Simulation summary

crystal & symmetry & case & method & remark & result \\
\hline
splitting of surface-bound SiH$_{3}$N(CH$_{3}$)$_{2}$ into adsorbed SiH$_{2}$N(CH$_{3}$)$_{2}$ and one hydrogen adatom on the silicon-terminated (112) face of tetragonal WSi$_{2}$ precovered with 12.9 oxygen atoms per square nanometer & - & supercell area of 1.24 nm² & harmonic transition-state theory on optB88-vdW//rev-vdW-DF2 & the same calculation in rev-vdW-DF2 missed its lab check on clean surfaces' barriers; the surface itself rearranges; may include a further rebuilding of the surface; may be too fast, as any rise to the separated fragments isn't counted & log10 k$_{fwd}$ (s⁻¹) at 200 °C -1.1; log10 k$_{fwd}$ (s⁻¹) at 300 °C 1.3; log10 k$_{fwd}$ (s⁻¹) at 400 °C 3.0 \\
GaF$_{3}$ bulk phase & R-3c & etch reaction GaF3(s) + THF(g) → GaF3(THF)(g) & rev-vdW-DF2//r2SCAN+rVV10 & only r2SCAN+rVV10 has a lab check's verdict & total reaction energy per atom removed 0.92 eV \\
a-GaZnO (Ga:Zn = 2:1) & - & Ga atom (bonded to 5 O; 3.05 Å from the defect) at interstitial H (charge -1; as a hydroxyl; nearest metals Ga at 2.4 Å, Ga at 2.6 Å, Ga at 2.8 Å, Ga at 2.9 Å and Ga at 3.1 Å) & r²SCAN & such values missed their lab check; a learned potential made the glass; metals trap two of the electrons & quadrupole interaction constant C_Q of the ⁷¹Ga nucleus 18.3 MHz; EFG tensor asymmetry 0.40 \\
InF$_{3}$(01$\bar{1}$2) slab & - & ligand transfer F* + B(CH3)3 → CH3* + BF(CH3)2, which hands CH3 to a top In atom (originally bonded to 6 F), 1.17 nm² supercell & transition-state theory on HSE06-D3(BJ)//r2SCAN+rVV10 & r2SCAN+rVV10 missed its lab check on barriers; the products lie above the transition state & log10 of the rate constant (s⁻¹) from the adsorbed state at 150 °C 11.8; log10 of the rate constant (s⁻¹) from the adsorbed state at 250 °C 12.1 \\
MoBr$_{3}$* → MoBr$_{2}$* + Br* on Si-terminated Mo$_{3}$Si(110) with 17.7 Si/nm² preadsorbed & - & supercell area of 1.35 nm² & RPBE//rev-vdW-DF2 & the surface itself rearranges; an adsorbed state may be short-lived; the search may have missed a lower arrangement of the layer & intrinsic activation energy of the surface step, from the adsorbed reactant 0.01 eV \\
dissociation of adsorbed O$_{2}$ into 2 adsorbed O atoms on Rh(211) at an O precoverage of 7.5 nm⁻² & - & supercell area of 1.07 nm² & harmonic transition-state theory on RPBE//rev-vdW-DF2 & the layer rearranges into a higher form than its reference, and a lower one may exist; any barrier to entering the layer is left out; no saddle, as the path falls straight to the products & log10 of the unblocked reaction probability per gas-surface encounter at 300 °C (no blocking by the layer) -2.1 \\
gaseous CoCp(C2Me2)(CO)⁻ & - & doublet, rearranged, anion of: (2-butyne)(carbonyl)(cyclopentadienyl)cobalt & ωB97X-D3(BJ) & - & vibrational zero-point energy 4.863 eV \\
scission of surface-bound CH$_{2}$CH into surface-bound CH$_{2}$ and CH on the Hf/N termination of HfN(100) & - & - & rev-vdW-DF2 & - & d$_{TS}$(C–C) of the breaking bond 2.57 Å; absolute value of the transition-state imaginary frequency, frozen slab 276 cm^-1; net atomic Bader charges summed over the adsorbate in the transition state -1.61 e; ZPVE correction to the forward barrier height -0.14 eV \\
vitreous GeSe$_{2}$ & - & reaction Se-Se + HCl → Se-Cl + H-Se of one molecule with one Se-Se bond, typical homopolar bond of 2.35 Å, target Se with 1 Se and 1 Ge neighbours, departing Se with 1 Se and 1 Ge neighbours, making 96° with the bond & PBE0-D3(BJ) on r2SCAN+rVV10 geometries & a learned potential made the glass & calculated band gap E$_{g}$ at Γ of the pristine host (no molecule present) 2.59 eV; calculated E$_{g}$ (supercell, Γ, pre-reaction complex) 2.60 eV \\
GaP & - & Cd-Zn pair (Cd$_{Ga}$–Zn$_{Ga}$), ground-state configuration in each charge state & DD-r2SCAN & not checked against measurements & lowest of the three principal elastic dipole components, charge -1, Fermi level pinned to the VBM (positive = lattice dilation) -0.2 eV; intermediate principal value of the elastic dipole tensor (positive = expansive) for charge state -1, Fermi level at the VBM 6.8 eV; largest elastic dipole eigenvalue at charge -1, Fermi energy at the valence-band maximum (positive if the lattice expands) 7.3 eV \\
3R-MoS$_{2}$ & R3m & Si in an interstitial position (Si$_{i}$) & DD-RSH-CAM & a lower state may be missing; this method missed its lab check & (2+/0) defect level below the bottom of the conduction band 0.31 eV \\
reaction Ni(CH2CHCH2)(Cp)* → Ni(CH2CHCH)(Cp)* + H* on Al/Ni-terminated NiAl(110) precovered with 22.4 Ni per nm² & - & supercell area of 0.94 nm² & harmonic transition-state theory on RPBE//rev-vdW-DF2 & the surface itself rearranges; may include the slab's own magnetism; the program warned about an electronic state; an adsorbate's ring lies on the surface, and has nearly left its metal; an adsorbed state may be short-lived; the layer rearranges into a higher form than its reference, and a lower one may exist; only an estimate, as no saddle converged; may be too fast, as any rise to the separated fragments isn't counted & log10 k$_{fwd}$ (s⁻¹) at 200 °C 6.3; log10 k$_{fwd}$ (s⁻¹) at 300 °C 7.4; log10 k$_{fwd}$ (s⁻¹) at 400 °C 8.2 \\